{"compound": "CaLaAgS3", "space_group": "Pnma", "method": "DFT (r2SCAN)", "occupied S 3p band centre relative to the VBM [eV]": -2.40}
{"compound": "AgCdScCl6", "space_group": "P-31c", "method": "r2SCAN+rVV10", "occupied Cl 3p band centre relative to the VBM [eV]": -2.50}
{"compound": "TlH2Cl3", "space_group": "C2/c", "method": "DFT (r2SCAN)", "occupied Cl 3p band centre relative to the VBM [eV]": -1.70}
{"compound": "BaCe2MnS5", "space_group": "I4/mcm", "method": "DFT (r2SCAN)", "occupied Mn 3d band centre relative to the VBM [eV]": -3.40, "number of 3p electrons per sulfur atom in filled states": 4.9, "occupied S 3p band centre relative to the VBM [eV]": -3.25}
{"compound": "Rb2SiTe2S", "space_group": "P-1", "method": "r2SCAN+rVV10", "occupied Te 5p band centre relative to the VBM [eV]": -1.05, "number of 3p electrons per sulfur atom in filled states": 4.7, "occupied S 3p band centre relative to the VBM [eV]": -3.29}
{"compound": "SrNiNpS3", "space_group": "Cmcm", "method": "DFT (r2SCAN)", "occupied S 3p band centre relative to the VBM [eV]": -4.02}
{"compound": "CaYAgTeSe2", "space_group": "Cmcm", "method": "r2SCAN+rVV10", "occupied Te 5p band centre relative to the VBM [eV]": -2.49, "number of 4p electrons per selenium atom in filled states": 4.9, "occupied Se 4p band centre relative to the VBM [eV]": -2.76}
{"compound": "BaMnPuSe4", "space_group": "P21/m", "method": "r2SCAN+rVV10", "occupied Pu 5f band centre relative to the VBM [eV]": -0.72, "number of 4p electrons per selenium atom in filled states": 4.8, "occupied Se 4p band centre relative to the VBM [eV]": -2.49}
{"compound": "RbHgPuSe3", "space_group": "Cmcm", "method": "r2SCAN+rVV10", "occupied Pu 5f band centre relative to the VBM [eV]": -0.77, "number of 4p electrons per selenium atom in filled states": 4.7, "occupied Se 4p band centre relative to the VBM [eV]": -2.63}
{"compound": "RbHg2Se2I", "space_group": "Cmcm", "method": "r2SCAN+rVV10", "occupied I 5p band centre relative to the VBM [eV]": -0.80}
{"compound": "K2NpCl6", "space_group": "C2/m", "method": "r2SCAN+U", "occupied Cl 3p band centre relative to the VBM [eV]": -1.62}
{"compound": "Cs2TlCrBr6", "space_group": "Fm-3m", "method": "r2SCAN+U+rVV10", "occupied Cr 3d band centre relative to the VBM [eV]": -2.20, "number of 4p electrons per bromine atom in filled states": 5.5, "occupied Br 4p band centre relative to the VBM [eV]": -1.70}
{"compound": "CsLiNpCl6", "space_group": "P-31c", "method": "r2SCAN+U", "occupied Cl 3p band centre relative to the VBM [eV]": -1.46}
{"compound": "PdNpI6", "space_group": "C2/m", "method": "r2SCAN+rVV10", "occupied I 5p band centre relative to the VBM [eV]": -1.83}
{"compound": "PrTeCl", "space_group": "P4/nmm", "method": "r2SCAN+rVV10", "occupied Cl 3p band centre relative to the VBM [eV]": -4.53}
{"compound": "Tl2Sc2US6", "space_group": "C2/m", "method": "r2SCAN+rVV10", "occupied U 5f band centre relative to the VBM [eV]": -0.72, "number of 3p electrons per sulfur atom in filled states": 4.6, "occupied S 3p band centre relative to the VBM [eV]": -2.91}